Calculated properties

O$_{2}$ on the Rh(111) surface with 1/4 monolayer of preadsorbed oxygen by r2SCAN (free layers: 2, k points: 12, layers: 4) -> O$_{2}$ dissociation barrier height 0.00 eV, dissociative adsorption energy of O$_{2}$ -3.12 eV, work function of the surface before the arrival of O$_{2}$ 5.71 eV